First-principles data

r2SCAN run on orthorhombic CaPtIn2 (space group No. 63) finished: shear modulus = 33 GPa, Young's modulus = 87 GPa
r2SCAN run on orthorhombic Ca2ZnBi2 (space group No. 51) finished: formation energy = -0.76 eV/atom
r2SCAN run on cubic ScOF (space group No. 198) finished: formation energy = -3.96 eV/atom
r2SCAN run on cubic Li6NBr3 (space group No. 225) finished: density = 2.73 g/cm³, cohesive energy = 3.01 eV/atom